Computed values

- ordered Cd0.4Zn0.6S0.8Se0.2 (R3m, No. 160), at 0.5 GPa: WC cell volume per atom 21.7 Å3/atom